compound, symmetry, case, theory, remark, result
4H-SiC, P63mc, "interstitial Ti, 4H polytype, charge 0, spin 1, about Cs symmetry, nucleus: C with 4 Si at 1.83 to 1.98 Å and 1 Ti at 2.13 Å, 2.13 Å from the atom with the most spin", PBEsol on HSE06 geometries, the ground state is unsure, carbon-13 contact hyperfine coupling -3.29 MHz; dipolar ¹³C hyperfine coupling constant T (A∥ = a_iso + 2T) -1.88 MHz; net spin within the atom's Voronoi cell 0.126 electrons
"F-transfer step from adsorbed Al(CH3)2F to the W(110) surface, Al(CH3)2F* → Al(CH3)2* + F*", -, -, RPBE//rev-vdW-DF2, a bond is so stretched that an adsorbate may be little more than its pieces, "E_TS − E_IS, with the adsorbed reactant as initial state 0.46 eV"